DFT results

r²SCAN predicts that the interface between bcc W(110) and fcc Cu(111) containing 15.1 oxygen atoms per square nanometer (written bottom/top, 14:18 surface unit cells matched, mismatch strain up to 1.3%, each crystal twisted by 6° from the previous one (close-packed rows)) (remark: an idealized interface) has a mean net atomic charge of interlayer O (Bader analysis) of -1.16 e, a min. O-Cu interatomic distance, d$_{min}$ of 1.96 Å and a min. O-W interatomic distance, d$_{min}$ of 1.95 Å.
r²SCAN gives the L12 Al3Sc(111) / 3.5 O atoms per nm² / L12 Al3Sc(111) junction (listed from the bottom up, close-packed rows parallel, the two leads aligned) (remark: an idealized interface) a mean net atomic charge of interlayer O (Bader analysis) of -1.83 e, a min. O-Al interatomic distance, d$_{min}$ of 1.79 Å and a min. O-Sc interatomic distance, d$_{min}$ of 2.10 Å.
r²SCAN predicts that the bcc Mo(001) / 28.5 O atoms per nm² / bcc Mo(001) junction (listed from the bottom up, close-packed rows parallel) (remark: an idealized interface; a lower structure may exist) has a mean net atomic charge of interlayer O (Bader analysis) of -1.15 e and a min. O-Mo interatomic distance, d$_{min}$ of 1.97 Å.
r²SCAN gives the bcc Mo(110) / about 7 Å of melt-quenched MoO2 / hcp Ru(0001) junction (the lowest in energy of 3 small samples, listed from the bottom up, matched at 14:15 surface cells, strained by up to 1.4%, each crystal's close-packed rows turned from the last one's by 11°) (remark: a learned potential made the glass; the film has reacted with the leads) a mean net atomic charge of interlayer O (Bader analysis) of -1.11 e and a mean net atomic charge of interlayer Mo (Bader analysis) of 1.80 e.
r²SCAN gives the bcc Mo(110) / 3.5 O atoms per nm² / bcc W(110) junction (listed bottom to top, strain ≤ 0.3%, close-packed rows parallel) (remark: an idealized interface) a mean net atomic charge of interlayer O (Bader analysis) of -1.20 e, a min. O-Mo interatomic distance, d$_{min}$ of 2.04 Å and a min. O-W interatomic distance, d$_{min}$ of 2.16 Å.